Computed values

Formula; Symmetry; Theory; Result
Ag3PO4 (110)/PbZrO3 (100) interface; -; r2SCAN+rVV10 with HSE06 band edges; "valence offset (film less substrate) -0.544 eV; conduction offset (film less substrate) -2.31 eV"
P-3m1 MgBr2(0001) on P-3m1 HfS2(0001); -; r2SCAN+rVV10; "work of separation 0.204 J/m²; shortest distance across 3.50 Å; interface dipole -0.0420 eV"
CuGaS2 (110) covered by cubic ZrO2 (110); -; r2SCAN+rVV10; "work of separation 1.52 J/m²; shortest distance across 1.87 Å; interface dipole -2.10 eV"
Mn3Fe3Co2Ni4; Pmm2; DFT (r2SCAN); "largest atomic moment 3.74 μB; magnetisation 2.26 T; size of the spin polarisation at Fermi level 63 %; lead of parallel spins over the best other order 13 meV per magnetic atom"